We ran r2SCAN+rVV10 shifted to the HSE06 gap on MoTe4Br [P-1, #2] and found that its refractive index at 589 nm (at 23° from b) is 3.80, its refractive index at 589 nm (at 3° from a) is 4.17 and its refractive index at 589 nm (at 47° from c) is 4.81.

When Pb2UO5 [C2/c, #15] is calculated with r2SCAN shifted to the HSE06 gap, the refractive index at 589 nm (along c) is 2.28, the refractive index at 589 nm (along b) is 2.31 and the refractive index at 589 nm (perpendicular to the bc plane) is 2.42.

When ZrSn2F8 [C2/m, #12] is calculated with r2SCAN+rVV10 shifted to the HSE06 gap, the refractive index at 589 nm (at 4° from c) is 1.85, the refractive index at 589 nm (along b) is 1.86 and the refractive index at 589 nm (nearly perpendicular to the bc plane) is 1.88.

When delafossite PrCuO2 is calculated with r2SCAN shifted to the HSE06 gap, the refractive index at 589 nm (across c) is 2.18 and the refractive index at 589 nm (along c) is 2.02.

We ran r2SCAN shifted to the HSE06 gap on NaErWMoO8 [I-4, #82] and found that its refractive index at 589 nm (across c) is 2.14 and its refractive index at 589 nm (along c) is 2.06.

We ran r2SCAN+U shifted to the HSE06 gap on Ba2CuCr2F14 [C2/c, #15] and found that its refractive index at 589 nm (at 39° from a) is 1.72, its refractive index at 589 nm (at 37° from c) is 4.98 and its refractive index at 589 nm (along b) is 5.04.

When C17H16N2O5 [Cc, #9] is calculated with r2SCAN+rVV10 shifted to the HSE06 gap, the refractive index at 589 nm (at 19° from c) is 1.65, the refractive index at 589 nm (along b) is 1.82 and the refractive index at 589 nm (at 24° from a) is 1.92.

When PdGeTeS2 [C2/m, #12] is calculated with r2SCAN+rVV10 shifted to the HSE06 gap, the refractive index at 589 nm (at 5° from a) is 3.13, the refractive index at 589 nm (along b) is 4.00 and the refractive index at 589 nm (nearly perpendicular to the ab plane) is 4.05.